DFT results

PBEsol ΔSCF on r²SCAN+rVV10 geometries gives a surface Pt atom (bonded to 9 Pt, and to Zn of the adsorbate; level with the adsorbate-free surface's top heavy atom; one of 3 alike) beside the adsorbed product of the step ZnEt* → Zn* + Et* (earlier: ZnEt2 dissociates at its bond to Et) on bare Pt(111) (coverage 0.94 per nm²) (remark: its lab check passed, but had no case like this; the program warned about the relaxation's electronic state; the product may have lower forms) a core-level Pt 4f7/2 binding energy (from the Fermi level, calibrated to one measured line) of 70.90 eV and a core-level Pt 4f7/2 binding-energy shift (relative to the substrate's own line) of -0.16 eV.